Within r2SCAN+U, KCrCl2F [P4/mmm] is found to have an interband ε2 (0.5 eV) of 0.00, an interband ε2 (0.75 eV) of 0.00, an interband ε2 (1 eV) of 0.00, an interband ε2 (1.25 eV) of 0.05, an interband ε2 (1.5 eV) of 0.49 and an interband ε2 (2 eV) of 1.8.